First-principles data

When Ni9Al3C in P4/mmm is calculated with DFT-PBEsol, the near-Fermi-level density of states (DOS, window half-width ≈ 0.4 eV) is 0.629 states/eV per atom.